HgAu2S2 (space group C2/m, #12) by r2SCAN+rVV10 => theoretical min. direct gap (incl. SOC) 1.62 eV